CsAgBr2 (P4/nmm) was studied in LDA+SOC (remark: doubtful: it includes the strain energy of another functional's geometry), where its formation energy per atom equals -1.3 eV per atom.

Within SevenNet-0 (machine-learned potential), SrAg2S2 (I4/mmm) is found to have a minimum optical phonon frequency ω_min at the Γ point (imaginary modes negative) of 37.14 cm-1.